Calculated properties

Calculations on polar o-Hf$_{0.5}$Zr$_{0.5}$O$_2$ with 6.25% of the cations replaced by Y and 1.56% of the O sites left vacant as compensation ((111)-oriented film at -2% epitaxial strain, biaxial, one Hf$_{15}$Zr$_{15}$Y$_2$O$_{63}$ special quasirandom structure, uniform switching in which polar layers become spacers and vice versa) with r²SCAN (remark: the same calculation in r2SCAN+rVV10 missed its lab check; real films switch at far lower fields) yield a homogeneous-switching coercive field from the path's steepest slope, forward of 8.1 MV/cm and an intrinsic coercive field for backward switching, from the steepest slope of the energy path of 6.7 MV/cm.

Calculations on an O atom (of a hydroxyl; neighbours Zn at 2.04 Å (which has 5 O), In at 2.13 Å (6 O), In at 2.47 Å (4 O); H at 0.985 Å; 0.98 Å from the defect) at interstitial H (charge -1; as a hydroxyl; nearest metals Zn at 2.4 Å, In at 2.5 Å, In at 2.6 Å, In at 2.9 Å and In at 3.1 Å) in amorphous In-Ga-Zn-O (In:Ga:Zn = 5:1:3) with r²SCAN (remark: such values missed their lab check; a learned potential made the glass; it may ionize in a larger cell; metals trap two of the electrons, and in HSE06 such forms are almost never as stable as charge +1; includes a lasting rearrangement of the glass) yield an electric quadrupole coupling constant C_Q of the O-17 nucleus of -4.65 MHz and a quadrupolar asymmetry of 0.46.

Calculations on an O atom (bonded to 2 In and 1 Zn; 2.91 Å from the defect) at an O vacancy (charge 0; the missing O was bonded to 2 In and 2 Zn; nearest metals Zn at 2.1 Å, In at 2.3 Å, Zn at 2.3 Å, In at 2.5 Å and Zn at 2.9 Å) in amorphous In-Ga-Zn oxide (In:Ga:Zn = 5:1:6) with HSE06 on r2SCAN geometries (remark: such values missed their lab check; a learned potential made the glass; it may ionize in a larger cell) yield an electric quadrupole coupling constant C_Q of the O-17 nucleus of 3.75 MHz.

Calculations on a (111)-oriented SrTiO$_3$/BaTiO$_3$ perovskite superlattice (3 and 1 cation planes in turn, stress-free, space group Cm, pseudocubic axes a ≤ b ≤ c, single domain at 0 K and fixed strain) with GGA-PBEsol (remark: the same calculation in r2SCAN+rVV10 missed its lab check; functionals disagree over twofold along one direction; the cell is polar, so this may be a frozen ferroelectric's response; its symmetry isn't settled; omits the quantum motion that keeps real SrTiO3 non-polar) yield a minimum eigenvalue of the total (electronic + ionic) dielectric tensor of 95.0, an intermediate principal static relative permittivity of 194 and a largest eigenvalue of the static dielectric tensor of 275.

Calculations on polar Pca2₁ Hf$_{0.5}$Zr$_{0.5}$O$_2$ with cation-site fractions of 6.25% Ca and 12.5% Nb (0 GPa, Hf$_{13}$Zr$_{13}$Nb$_4$Ca$_2$O$_{64}$ quasirandom supercell, single configuration, single domain, 1-axis on the long axis, 3-axis on the polarization vector as defined from cubic fluorite) with GGA-PBEsol (remark: not checked against measurements) yield an elastic modulus C44 of 78 GPa, an elastic modulus C55 of 80 GPa and an elastic modulus C66 of 117 GPa.

Calculations on the Σ5 (310)[001] symmetric tilt GB in CsCl-type NiAl with Mg on Al sites (1.29 at/nm² of solute) with r²SCAN yield a minimum Mg–Ni separation of 2.67 Å, a minimum Mg–Al separation of 2.88 Å and a solute-induced expansion normal to the boundary (relative to the clean boundary) of 0.04 Å.

Calculations on the Σ3 (110) twist grain boundary in rock-salt ZrN with GGA-PBEsol (remark: not checked against measurements) yield a GB energy of 2.624 J/m^2.

Calculations on a pair of neutral Zr and Cs atoms in vacuum (most stable electronic state found, E = 0 for the dissociated atoms) with scalar-relativistic CCSD(T) (remark: not checked against measurements) yield a pair interaction energy at an interatomic distance of 0.8 Å of 644.6 eV, a pair interaction energy at an interatomic distance of 0.9 Å of 417.5 eV, a pair interaction energy at an interatomic distance of 1 Å of 281.1 eV, a pair interaction energy at an interatomic distance of 1.1 Å of 193.1 eV, a pair interaction energy at an interatomic distance of 1.2 Å of 133.7 eV and a pair interaction energy at an interatomic distance of 1.3 Å of 93.65 eV.